First-principles data

Q: What does r2SCAN give for substitutional Si on Ti sites at the (011) twin boundary of C54-TiSi2 (one antisite atom per 1.13 nm², with a the shortest axis and c the longest) (remark: not checked against measurements)?
A: The min E_seg vs. substitutional solute in bulk TiSi2 (E_seg < 0: segregation favored) is -0.84 eV.